crystal, symmetry, functional, result
Co3Ni5, #25, SevenNet-0 (machine-learned potential), Hill shear modulus 71.06 GPa; E_VRH 188.3 GPa; νH 0.325; polycrystalline longitudinal elastic wave velocity vl 5.532 km/s; vt (polycrystal) 2.818 km/s; Debye temperature (elastic) 423.9 K
C6H5IN2, #2, rVV10, Hill shear modulus 3.87 GPa; E_VRH 10.14 GPa; νH 0.311